Mo(NH)(PF3)2 on Mo/N-terminated β-Mo2N(001) / rev-vdW-DF2 / d(Mo_ads–N_surf), shortest 2.10 Å / shortest bond between an Mo atom of the adsorbate and an Mo atom of the surface 2.66 Å / d(P_ads–Mo_surf), shortest 3.08 Å / d(F_ads–Mo_surf), shortest 2.23 Å / d(N_ads–Mo_surf), shortest 2.16 Å / max. Mo-P bond length (adsorbate) 2.38 Å